Calculated properties

Ni2(SeO3)(SeO4) in Cm
functional: r2SCAN+U+rVV10
electrostatic potential step across the monolayer: 3.07 eV
vertical distance between the top and bottom atoms of a layer: 5.42 Å
bulk layer spacing d: 6.95 Å
d_min (interlayer, atom to atom): 2.84 Å

TlSrSeBr in R3m
functional: r2SCAN+rVV10
electrostatic potential step across the monolayer: 1.78 eV
vertical distance between the top and bottom atoms of a layer: 5.16 Å
relaxation strain of the exfoliated layer: -0.4 %
bulk layer spacing d: 8.02 Å
d_min (interlayer, atom to atom): 3.75 Å